{"formula": "SrLaIn", "sg": "P6_3/mmc", "case": "In_Sr⁰, periodic cell with 36 atoms", "xc": "HSE", "theoretical ε(lowest unoccupied) − ε(highest occupied) [eV]": 0.000}
{"formula": "Ta8Co", "sg": "I4/mmm", "case": "(110) facet, 6.8 Å thick layer", "xc": "optB88-vdW", "theoretical band gap [eV]": 0.0}
{"formula": "Ba3Se2Po", "sg": "P-3m1", "case": "(10-10) facet, 4.1 Å thick layer", "xc": "HISS+SOC", "theoretical band gap [eV]": 1.9}
{"formula": "Zr2O", "sg": "P-3m1", "case": "C substituting for O, 1 in 9", "xc": "rMS-RPBEl", "DOS within ~0.4 eV of EF [states/eV per atom]": 0.455}
{"formula": "La6Ir2CoAu", "sg": "R3", "case": "Ag substituting for Ir (next to 1 Au and 6 La), 1 in 6", "xc": "r²SCAN", "DOS within ~0.4 eV of EF [states/eV per atom]": 0.859}
{"formula": "Mg3Y4Ir", "sg": "P4/mmm", "case": "Lu_Y (14-fold site), substituted fraction x = 1/16", "xc": "r²SCAN", "substitution energy [eV]": 0.1}
{"formula": "LaCr4Se8", "sg": "R-3m", "case": "neutral La interstitial, 26-atom cell", "xc": "PBEsol+DMFT", "largest screened d-shell local moment in the paramagnetic phase [μB]": 3.159, "max. d-shell μ_inst [μB]": 3.387}
{"formula": "L10 FeNi", "sg": "P4/mmm", "case": "(110) facet, 8.7 Å thick layer", "xc": "GGA-PBEsol", "vacuum work function [eV]": 4.7}
{"formula": "gallium arsenide (GaAs)", "sg": "P4_2/mnm", "case": "(100) facet, 10.4 Å thick layer", "xc": "GGA-PBEsol", "IP [eV]": 5.0, "experimental value": "GaAs (F-43m): ionisation energy 5.4 eV (single crystal, (100) face, 298 K, photoemission yield spectroscopy)"}
{"formula": "dizirconium silicide (Zr2Si)", "sg": "I4/mcm", "case": "W_Zr, substituted fraction x = 1/16", "xc": "HSE", "DOS within ~0.4 eV of EF [states/eV per atom]": 0.354}
{"formula": "ZrNiGe", "sg": "Pnma", "case": "(100) facet, 6.5 Å thick layer", "xc": "r²SCAN", "DOS within ~0.2 eV of EF [states/eV per atom]": 0.585}
{"formula": "Ti5CN4", "sg": "I4/mmm", "case": "(110) surface, 6.3 Å film", "xc": "HSE", "vacuum work function [eV]": 2.9}